Simulation summary

- Si (Fd3̄m), Ga replacing Si at the 90° Lomer dislocation, Burgers vector 1/2⟨110⟩, line along ⟨110⟩, glide plane (001), core structure: 5/7 ring, one defect per 15.4 Å of line: HSE06 on r2SCAN geometries (remark: the same calculation in r2SCAN missed its lab check; the crystal between the cell's cores is strongly sheared) defect–dislocation binding energy at EF = EV + 0.23 eV, positive for attraction 0.84 eV, defect–dislocation binding energy at EF = EV + 0.93 eV, positive for attraction 0.84 eV